DFT results

1. Cd3Be2Se4Te (R3m, No. 160): HSE calculated energy band gap 0.93 eV
2. Cd6SnS3Se4 (Cm, No. 8), in the Pb6SnS3Se4 lattice: HSE calculated energy band gap 1.35 eV